DFT results

Calculations on Sn2Ge4Se2TeS3 (Cm, No. 8) with optB86b-vdW (remark: doubtful: it includes the strain energy of another functional's geometry) yield an excess enthalpy over a mechanical mixture of P3m1 SnGe2SeTe2 and P3m1 SnGe2SeS2 of 18.90 meV atom⁻¹.